BEEF-vdW predicts that LaAuInGa2 in Imm2 has an average volume per atom of 23.2 Å³/atom.
AM05 gives HfNbF6 in P4/mmm (P4/mmm order with 67% unlike pairs) an average volume per atom of 17.6 Å³/atom.
DFT (PBEsol) gives Zr4MoN4 in I4/m an average volume per atom of 12.5 Å³/atom.
DFT (PBEsol) gives AgAuGa8 in C222 an average volume per atom of 18.2 Å³/atom.